Computed values

At the PBEsol level, In2AgCuS4 (space group P-4m2, tetragonal) (1 + 1 superlattice) shows an enthalpy of formation of -0.47 eV/atom.